compound	system	functional	remark	result
on-surface decomposition Al(N(CH3)2)* → Al* + N(CH3)2* over Al/Ru-terminated RuAl(110)	-	harmonic transition-state theory on r2SCAN+rVV10//rev-vdW-DF2	the same calculation in rev-vdW-DF2 missed its lab check on barriers; the slab's lower magnetic state isn't used	log10 k_fwd (s⁻¹) at 200 °C 2.7; log10 k_fwd (s⁻¹) at 300 °C 4.2; log10 k_fwd (s⁻¹) at 400 °C 5.2; 300 °C reverse rate constant per site at unit coverages, log10(k/s⁻¹) 8.9
the reaction PF2O* → PFO* + F* on Rh(100)	-	harmonic transition-state theory on r2SCAN+rVV10//rev-vdW-DF2	the same calculation in rev-vdW-DF2 missed its lab check on barriers	log10 k_fwd (s⁻¹) at 200 °C 2.6; log10 k_fwd (s⁻¹) at 300 °C 4.4; log10 k_fwd (s⁻¹) at 400 °C 5.7; 300 °C reverse rate constant per site at unit coverages, log10(k/s⁻¹) 4.1
MoI4(a) → MoI3(a) + I(a) on the Mo(110) surface with a preadsorbed silicon density of 10.7 atoms/nm²	slab cell with a surface area of 1.12 nm²	harmonic transition-state theory on rev-vdW-DF2	this method missed its lab check on clean surfaces' barriers; an adsorbed state may be short-lived; may be too fast, as any rise to the separated fragments isn't counted	log10 k_fwd (s⁻¹) at 200 °C 11.9; log10 k_fwd (s⁻¹) at 300 °C 11.9; log10 k_fwd (s⁻¹) at 400 °C 12.0
reaction SiH3Cl* → SiH3* + Cl* on Si-terminated IrSi(011) (axes b < a < c) precovered with 8.9 Cl per nm²	slab cell with a surface area of 1.57 nm²	harmonic transition-state theory on optB88-vdW//rev-vdW-DF2	the same calculation in rev-vdW-DF2 missed its lab check on clean surfaces' barriers; the layer rearranges into a higher form than its reference, and a lower one may exist	log10 k_fwd (s⁻¹) at 200 °C -5.6; log10 k_fwd (s⁻¹) at 300 °C -2.6; log10 k_fwd (s⁻¹) at 400 °C -0.5; 300 °C reverse rate constant per site at unit coverages, log10(k/s⁻¹) -2.9; common logarithm of the reaction probability per surface collision from the gas phase at 300 °C, layer blocking not included -15.4
the reaction SiF3CH3* → SiF2CH3* + F* on Ni/Si-terminated NiSi(010) (axes b < a < c)	-	harmonic transition-state theory on r2SCAN+rVV10//rev-vdW-DF2	the same calculation in rev-vdW-DF2 missed its lab check on barriers	log10 k_fwd (s⁻¹) at 200 °C 4.2; log10 k_fwd (s⁻¹) at 300 °C 5.5; log10 k_fwd (s⁻¹) at 400 °C 6.4; 300 °C reverse rate constant per site at unit coverages, log10(k/s⁻¹) -0.7; log10 of the reactive uptake coefficient per gas-surface collision at T = 300 °C -7.3
Ir(hfac)(CO)2* → Ir(CF3C(O)CC(CF3)O)(CO)2* + H* on Ir(111) + 11.2 Al/nm²	1.61 nm² cell, hfac: hexafluoroacetylacetonate	harmonic transition-state theory on RPBE//rev-vdW-DF2	the surface itself rearranges; it may split as it lands; the layer rearranges into a higher form than its reference, and a lower one may exist; the search may have missed a lower arrangement of the layer; only an estimate, as no saddle converged; may be too fast, as any rise to the separated fragments isn't counted; further bonds break past the saddle	log10 k_fwd (s⁻¹) at 200 °C -12.1; log10 k_fwd (s⁻¹) at 300 °C -7.6; log10 k_fwd (s⁻¹) at 400 °C -4.4
splitting of chemisorbed SiBrI3 into adsorbed SiI3 and a bromine adatom on Si-terminated Mo5Si3(110)	-	harmonic transition-state theory on rev-vdW-DF2	this method missed its lab check on barriers	log10 k_fwd (s⁻¹) at 200 °C 8.6; log10 k_fwd (s⁻¹) at 300 °C 9.3; log10 k_fwd (s⁻¹) at 400 °C 9.8; 300 °C reverse rate constant per site at unit coverages, log10(k/s⁻¹) 5.2; log10 of the reactive uptake coefficient per gas-surface collision at T = 300 °C 0.0
reaction Ni(EtCp)2* + H* → Ni(EtCp)* + EtCpH* on Al-terminated NiAl(100)	EtCpH: 1-ethylcyclopentadiene	harmonic transition-state theory on r2SCAN+rVV10//rev-vdW-DF2	the same calculation in rev-vdW-DF2 missed its lab check on barriers; the path may rise further; only an estimate, as no saddle converged	lg(k_f/s⁻¹) at 200 °C, site-normalised, unit coverages 3.7; lg(k_f/s⁻¹) at 300 °C, site-normalised, unit coverages 5.5; lg(k_f/s⁻¹) at 400 °C, site-normalised, unit coverages 6.8; 300 °C reverse rate constant per site at unit coverages, log10(k/s⁻¹) -22.8